First-principles data

r²SCAN molecular dynamics gives the recoil ejection of GeH2 from the surface of Si0.5Ge0.5(100)-(2×1):H surface (initially one H per dimer atom) with HCl added at a coverage of 1.6 nm⁻² (kick along the outward normal to the group GeH2 as a whole, which has 1 Ge-Ge and 1 Ge-Si bonds to the surface and whose Ge lies 1.82 Å below the highest atom, 1.22 nm² cell at 0 K, one trajectory after a recoil of 5.786 eV) a normal translational energy of GeH2 at t = 13.99 fs of 4.97 eV, a normal translational energy of GeH2 at t = 29.39 fs of 3.43 eV, a normal translational energy of GeH2 at t = 49.17 fs of 1.85 eV, a normal translational energy of GeH2 at t = 76.61 fs of 0.79 eV, a normal translational energy of GeH2 at t = 117.66 fs of 0.44 eV and a normal translational energy of GeH2 at t = 166.52 fs of 0.34 eV.